DFT results

MACE-MPA-0 (machine-learned potential) run on SmCo2Ge2 (space group I4/mmm), (1 0 1)-oriented surface, 3.7 Å film finished: surface energy = 1.60 J/m2
r2SCAN meta-GGA run on TiNb5Al2C4 (space group P-3m1), neutral Nb-on-Ti antisite (Nb_Ti), 48-atom cell finished: mean outward shift of the defect site's first shell of neighbours = 0.023 Å, largest shift of a host atom = 0.024 Å
HSE12s run on Ta3B2 (space group P4/mbm), Sb substitutional on Ta (Sb_Ta) (12-fold site), 1 in 18 finished: density of states within about 0.4 eV of the Fermi level = 0.235 states/eV per atom
MACE-MPA-0 (machine-learned potential) run on CsCl-type CoSi, Ta substitutional on Co (Ta_Co), 1 in 16 finished: substitution energy = 1.52 eV
DFT (PBEsol) run on Cs2ThCl6 (space group P-3m1), neutral Cl interstitial, 27-atom cell, from the pure elements finished: formation energy = 1.07 eV
HSEsol run on BaCu2Al (space group P63/mmc), (10-10) surface, 3.7 Å film (remark: doubtful: it includes the strain energy of another functional's geometry) finished: surface energy = 1.11 J/m2
PET-OMat-S (machine-learned potential) run on Al2AsSb (space group C2/m), Ge substitutional on Sb (Ge_Sb), 1 in 18 finished: substitution energy = 0.20 eV
HSE06 hybrid DFT run on chalcopyrite AgGaSe2, Ti substitutional on Ga (Ti_Ga), 1 in 8 finished: substitution energy = -0.97 eV
optB86b-vdW run on LaRuGeSi2 (space group I4mm), Lu substitutional on La (Lu_La), 1 in 9 finished: density of states within about 0.4 eV of the Fermi level = 0.378 states/eV per atom
HISS+SOC run on Ge2SbSe3 (space group P21/m) finished: density of states within about 0.4 eV of the Fermi level = 0.175 states/eV per atom
DFT (PBEsol) run on TiCo4Al3 (space group I4/mmm), neutral Al-on-Ti antisite (Al_Ti), 32-atom cell finished: density of states within about 0.4 eV of the Fermi level = 0.595 states/eV per atom, spin polarisation near the Fermi level = 15.52 %, net spin moment of the cell = 2.916 μB, largest spin moment on one atom = 0.222 μB
r2SCAN meta-GGA run on SrCaZn2Sn2 (space group P3m1) (remark: doubtful: it relaxed to a cell whose proportions differ from the given one's by over 8%; without LO-TO splitting) finished: highest zone-center phonon frequency = 199 cm-1